Simulation summary

Compound; Symmetry; Case; Functional; Remark; Result
interstitial O near the interface of amorphous Al2O3 on bixbyite In2O3(001); -; 5.0 Å into the amorphous Al2O3 from interface 1, bonded to 2 Al + 1 O at charge 0, bonded to 3 Al at charge -2; HSE06; "one site in one model; its depth differs with its charge; this method missed its lab check; includes rebonding"; mass-weighted displacement ΔQ between the charge states (0/-2) 22.7 amu^½ Å
MgO; Fm-3m; Hg on Mg's site, net spin 1 μB at charge -1 and 0 μB at charge -2; r²SCAN; -; "mass-weighted displacement ΔQ between the charge states (-1/-2) 1.19 amu^½ Å; largest displacement of an atom between the charge states (-1/-2) 0.08 Å"
H_i near the Si3N4/GaN interface, both polar faces of GaN; -; 2.3 Å into the GaN from interface 1, the Ga face, (0001), of GaN against Si3N4, bonded to 1 N at charge +1, bonded to 2 Ga at charge -1; HSE06; "one site in one model; one charge is only metastable; this method missed its lab check; includes rebonding"; mass-weighted displacement ΔQ between the charge states (+1/0) 8.1 amu^½ Å
wurtzite aluminum nitride; -; missing N atom paired with a Ge atom occupying an Al lattice site, net spin 0 μB at charge -2 and 1 μB at charge -3; DD-r2SCAN; -; "mass-weighted displacement ΔQ between the charge states (-2/-3) 2.70 amu^½ Å; largest displacement of an atom between the charge states (-2/-3) 0.34 Å"
cubic zinc selenide; -; Ag atom occupying a Zn lattice site, net spin 1 μB at charge 0 and 0 μB at charge -1; r²SCAN; -; "mass-weighted displacement ΔQ between the charge states (0/-1) 1.61 amu^½ Å; largest displacement of an atom between the charge states (0/-1) 0.06 Å"
interstitial H near the interface of Al2O3 on Ge(001); -; 7.0 Å into the Ge from interface 2, the lower (001) face of Ge against Al2O3, bonded to 2 Ge at charge +1, bonded to 1 Ge at charge -1; HSE06; "one site in one model; this method missed its lab check; includes rebonding"; mass-weighted displacement ΔQ between the charge states (+1/-1) 9.7 amu^½ Å
wurtzite gallium nitride; -; Ta in an interstitial position, net spin 1 μB at charge +4 and 0 μB at charge +3, in a metastable form at charge +3; DD-r2SCAN; "the same atoms are lower as another defect; an unsure charge correction"; "mass-weighted displacement ΔQ between the charge states (+4/+3) 7.55 amu^½ Å; largest displacement of an atom between the charge states (+4/+3) 0.40 Å"
diamond cubic silicon; -; Se substitutional paired with a Ga substitutional, net spin 0 μB at charge +1 and 1 μB at charge 0; HISS; -; "mass-weighted displacement ΔQ between the charge states (+1/0) 0.83 amu^½ Å; largest displacement of an atom between the charge states (+1/0) 0.06 Å"
near-interface V_O at Si(001)/SiO2, interface model 3; -; 4.2 Å into the amorphous SiO2 from interface 1, at a site bonded to 2 Si; HSE06; "one site in one model; one charge is only metastable; this method missed its lab check; includes rebonding"; mass-weighted displacement ΔQ between the charge states (+1/0) 10.8 amu^½ Å
diamond-cubic Ge; Fd-3m; N on Ge's site next to Sn on Ge's site, net spin 1 μB at charge 0 and 0 μB at charge -1; r²SCAN; -; "mass-weighted displacement ΔQ between the charge states (0/-1) 7.13 amu^½ Å; largest displacement of an atom between the charge states (0/-1) 0.98 Å"
β-Ga2O3; C2/m; S on O's site next to a vacancy of Ga, on the Ga site with 4 O neighbours at a mean 1.84 Å and the O site with 3 Ga neighbours at a mean 1.91 Å, net spin 0 μB at charge -1 and 1 μB at charge -2, in a metastable form at charge -1; r²SCAN; "the same atoms are lower as another defect; one charge is never the lowest (negative U)"; "mass-weighted displacement ΔQ between the charge states (-1/-2) 4.74 amu^½ Å; largest displacement of an atom between the charge states (-1/-2) 0.74 Å"
molybdenite (molybdenum disulfide); P6_3/mmc, No. 194; Cl atom occupying a S lattice site, net spin 0 μB at charge +1 and 1 μB at charge 0; HSE06; -; "mass-weighted displacement ΔQ between the charge states (+1/0) 1.87 amu^½ Å; largest displacement of an atom between the charge states (+1/0) 0.18 Å"
zinc-blende SiGe; -; missing Ge atom paired with a B atom occupying a Ge lattice site, an ordered alloy, net spin 1 μB at charge 0 and 0 μB at charge -1; HSE06; "the same atoms are lower as another defect; the spin is unsure"; "mass-weighted displacement ΔQ between the charge states (0/-1) 5.15 amu^½ Å; largest displacement of an atom between the charge states (0/-1) 0.51 Å"
monoclinic InGaZnO4 (IGZO); P2/m, No. 10; N atom occupying an O lattice site paired with a Li atom occupying a Zn lattice site, with its cations ordered, on the O site with 2 Ga + 2 Zn neighbours at a mean 2.03 Å, net spin 1 μB at charge -1 and 0 μB at charge -2; HISS; the pair isn't bound at some charges; "mass-weighted displacement ΔQ between the charge states (-1/-2) 6.02 amu^½ Å; largest displacement of an atom between the charge states (-1/-2) 0.49 Å"
rutile titanium dioxide; P4_2/mnm, No. 136; Hg atom occupying a Ti lattice site, net spin 0 μB at charge +2 and 1 μB at charge +1; DD-r2SCAN; "one charge is never the lowest (negative U); depends on the cell's size"; "mass-weighted displacement ΔQ between the charge states (+2/+1) 1.76 amu^½ Å; largest displacement of an atom between the charge states (+2/+1) 0.13 Å"
antiferrodistortive strontium titanate; -; Cd atom occupying a Ti lattice site, net spin 1 μB at charge -1 and 0 μB at charge -2; HSE06; "one charge is never the lowest (negative U); depends on the cell's size; may include a distortion of the host itself"; "mass-weighted displacement ΔQ between the charge states (-1/-2) 5.48 amu^½ Å; largest displacement of an atom between the charge states (-1/-2) 0.32 Å"
alpha-alumina; R-3c, No. 167; missing O atom paired with a C atom occupying an O lattice site, net spin 1 μB at charge +1 and 0 μB at charge 0, in a metastable form at charge +1; DD-r2SCAN; -; "mass-weighted displacement ΔQ between the charge states (+1/0) 1.51 amu^½ Å; largest displacement of an atom between the charge states (+1/0) 0.15 Å"
C; Fd-3m; N on C's site next to interstitial H, net spin 1 μB at charge +1 and 0 μB at charge 0; DD-r2SCAN; -; "mass-weighted displacement ΔQ between the charge states (+1/0) 0.62 amu^½ Å; largest displacement of an atom between the charge states (+1/0) 0.13 Å"
alpha-quartz silica; P3_221, No. 154; interstitial O paired with a P atom occupying a Si lattice site, net spin 1 μB at charge 0 and 0 μB at charge -1, in a metastable form at charge 0; r²SCAN; -; "mass-weighted displacement ΔQ between the charge states (0/-1) 4.37 amu^½ Å; largest displacement of an atom between the charge states (0/-1) 0.63 Å"
interstitial O near the interface of SiO2 on the polar faces of GaN; -; 0.1 Å into the GaN from interface 1, the Ga face, (0001), of GaN against SiO2, bonded to 2 Si at charge 0, bonded to 2 Ga at charge -2; HSE06; "one site in one model; the defect moves or rebonds away from this site; this method missed its lab check; includes rebonding"; mass-weighted displacement ΔQ between the charge states (0/-1) 7.8 amu^½ Å
monoclinic hafnium oxide; -; missing O atom paired with an Y atom occupying a Hf lattice site, on the O site with 3 Hf neighbours at a mean 2.08 Å, net spin 0 μB at charge +1 and 1 μB at charge 0, in a metastable form at charge 0; r²SCAN; -; "mass-weighted displacement ΔQ between the charge states (+1/0) 3.38 amu^½ Å; largest displacement of an atom between the charge states (+1/0) 0.26 Å"
argutite (germanium dioxide); -; Cu atom occupying a Ge lattice site, net spin 3 μB at charge 0 and 2 μB at charge -1; HISS; -; "mass-weighted displacement ΔQ between the charge states (0/-1) 2.36 amu^½ Å; largest displacement of an atom between the charge states (0/-1) 0.19 Å"
monoclinic zirconia; -; Ga atom occupying a Zr lattice site, net spin 3 μB at charge +2 and 2 μB at charge +1; HISS; the same atoms are lower as another defect; "mass-weighted displacement ΔQ between the charge states (+2/+1) 2.61 amu^½ Å; largest displacement of an atom between the charge states (+2/+1) 0.14 Å"
rhombohedral perovskite lanthanum aluminate; -; N atom occupying an O lattice site, net spin 1 μB at charge 0 and 0 μB at charge -1; DD-r2SCAN; -; "mass-weighted displacement ΔQ between the charge states (0/-1) 2.57 amu^½ Å; largest displacement of an atom between the charge states (0/-1) 0.11 Å"